First-principles data

an intermediate of the gas-phase ligand exchange MnCp2 + AlH3 → MnHCp + AlH2Cp, sextet, with both the old and the new bonds by ωB97X-D3(BJ) => Mn-C distance (bond that the reaction breaks) 2.40 Å, Mn-C Mayer bond order (bond that the reaction breaks) 0.75, Al-H distance (bond that the reaction breaks) 1.66 Å, Al-H Mayer bond order (bond that the reaction breaks) 0.55, Mn-H distance (bond that the reaction forms) 1.80 Å, Mn-H Mayer bond order (bond that the reaction forms) 0.43